Calculated properties

When one In atom on free-standing monolayer h-BN with a single B vacancy, at 4% biaxial tension is calculated with RPBE on r2SCAN+rVV10 geometries (remark: the same calculation in r2SCAN+rVV10 missed its lab check), the binding energy (at its deepest site, against the free atom, positive if bound) is 5.30 eV, the energy relative to the free atom (at the transition state for passing through) is -4.82 eV, the energy relative to an adatom on the pristine sheet (at its deepest site) is -5.39 eV and the energy relative to an adatom on the pristine sheet (at the transition state for passing through) is -4.90 eV.